DFT results

According to r2SCAN meta-GGA, the C-F pair (interstitial C and F off-centre on a vacant Rh site) in Rh (Fm-3m) (108-site supercell, 2.52 Å apart, sharing no host neighbours, C beside 5 Rh, F beside 4 Rh) has a displacement of F off the lattice site of 0.62 Å.